Simulation summary

LDA gives Ga2Al3As5 [I-4m2, tetragonal] an average volume per atom of 22 A^3/atom.
PET-MAD-S 1.6 (machine-learned potential) predicts that RaIn2H6 [R3m, rhombohedral] has a lowest Γ-point phonon frequency excluding acoustic modes (imaginary reported as negative) of -340.3 cm-1.
r2SCAN+rVV10 gives Y6AlGaCN [F-43m, cubic] a calculated energy gap of 0.0 eV.
r2SCAN+SOC gives GaInNAs [Pmn21, orthorhombic] (biaxial ε_∥ = -1%, (001) plane) a calculated energy gap of 0.0 eV.
HSE06 gives In3Al2P2As3 [R3m, rhombohedral] (biaxial ε_∥ = -1%, (0001) plane) a calculated E_g (direct) of 1.239 eV, an energy relative to the unstrained structure of 2.351 meV per atom and an average of the two in-plane principal stresses (tension taken as positive) of -1.521 GPa.
PBEsol gives Ra2ZnTeO6 [Fm-3m, cubic] a shear modulus (VRH average) of 44.66 GPa, a VRH-averaged elastic modulus E of 119.7 GPa, an elastic modulus C11 of 145.2 GPa, an elastic modulus C12 of 113.8 GPa and an elastic modulus C44 of 86.98 GPa.
HSE06 predicts that CsLiZnS2 [I-4m2, tetragonal] has a calculated energy gap of 3.8 eV.
PBEsol gives RbRhSe2 [R3m, rhombohedral] an average volume per atom of 24 A^3/atom.
MACE-MPA-0 (machine-learned potential) predicts that Na2InSbIBr5 [P1, triclinic] has an average volume per atom of 37 A^3/atom.
PBEsol gives V3Co6Zn2Ga [Immm, orthorhombic] a bulk modulus K of 223 GPa.
PBEsol predicts that In3Ga2P5 [I-4m2, tetragonal] (remark: doubtful) has an ε_s of 14.
PBEsol gives Rb2PtSe2 [Immm, orthorhombic] (biaxial ε_∥ = +3.6%, (100) plane) an average volume per atom of 30 A^3/atom.
MACE-MPA-0 (machine-learned potential) gives Gd3Sc3TeO12 [R3, rhombohedral] an average volume per atom of 13 A^3/atom.
PBEsol gives Au2Zn [C2/m, monoclinic] a density of electronic states g(E) within roughly 0.4 eV on either side of the Fermi level of 0.271 states/eV per atom and a maximum zone-centre phonon frequency ω_max of the modelled cell of 179.9 cm-1.
PBEsol gives Sc2InTe [R3m, rhombohedral] a density of electronic states g(E) within roughly 0.2 eV on either side of the Fermi level of 0.789 states/eV per atom, a shear modulus (VRH average) of 28.97 GPa, a VRH-averaged elastic modulus E of 75.56 GPa, an elastic modulus C11 of 88.85 GPa, an elastic modulus C12 of 41.55 GPa and an elastic modulus C13 of 54.50 GPa.
optB86b-vdW gives AlB3Sb2As2 [Cm] a calculated energy gap of 0.0 eV.